We ran detailed balance with unit sticking on r2SCAN+rVV10//rev-vdW-DF2 on CH2CO on the (211) surface of rhodium (remark: the same calculation in rev-vdW-DF2 missed its lab check on binding energies; the slab's lower magnetic state isn't used) and found that its log10 of the desorption rate constant in s⁻¹ (200 °C) is -7.6, its log10 of the desorption rate constant in s⁻¹ (300 °C) is -3.2 and its log10 of the desorption rate constant in s⁻¹ (400 °C) is 0.0.
We ran detailed balance with unit sticking on RPBE//rev-vdW-DF2 on CH3CHCH2 on Si-terminated h-MoSi2(10-11) (remark: the same calculation in rev-vdW-DF2 missed its lab check on binding energies) and found that its log10 of the desorption rate constant in s⁻¹ (200 °C) is 11.2, its log10 of the desorption rate constant in s⁻¹ (300 °C) is 12.3 and its log10 of the desorption rate constant in s⁻¹ (400 °C) is 13.1.
When CO2 adsorbed on the NiSi (010) facet terminated by nickel and silicon (b axis shortest, c axis longest) is calculated with detailed balance with unit sticking on RPBE//rev-vdW-DF2 (remark: the same calculation in rev-vdW-DF2 missed its lab check on binding energies), the log10 of the desorption rate constant in s⁻¹ (200 °C) is 12.2, the log10 of the desorption rate constant in s⁻¹ (300 °C) is 12.8 and the log10 of the desorption rate constant in s⁻¹ (400 °C) is 13.3.
We ran detailed balance with unit sticking on rev-vdW-DF2 on C2H2 adsorbed on Al/Co-terminated CoAl(110) (remark: this method missed its lab check on binding energies) and found that its log10 of the desorption rate constant in s⁻¹ (200 °C) is -15.0, its log10 of the desorption rate constant in s⁻¹ (300 °C) is -9.4 and its log10 of the desorption rate constant in s⁻¹ (400 °C) is -5.5.